| formula | space group | case | functional | theoretical bandgap [eV] |
|---|---|---|---|---|
| BaNaAlF6 | P312 | at 1.5 GPa | mTASK | 11.6 |